Computed values

According to r²SCAN+rVV10, La12Co5Pd in C2/m has a n(La 5d) per atom summed over filled states of 2.2, a lanthanum 5d band centre (filled states only, Fermi level at zero) of -1.59 eV, a n(La 4f) per atom summed over filled states of 0.2, a lanthanum 4f band centre (filled states only, Fermi level at zero) of -1.43 eV, a n(Co 3d) per atom summed over filled states of 8.0 and a cobalt 3d band centre (filled states only, Fermi level at zero) of -1.67 eV.

According to r²SCAN, ordered ScAs0.75P0.25 in Cmmm has a n(Sc 3d) per atom summed over filled states of 1.8, a n(As 4s) per atom summed over filled states of 1.6, an arsenic 4s band centre (filled states only, Fermi level at zero) of -10.69 eV, a n(As 4p) per atom summed over filled states of 4.1, an arsenic 4p band centre (filled states only, Fermi level at zero) of -2.59 eV and a n(P 3p) per atom summed over filled states of 4.1.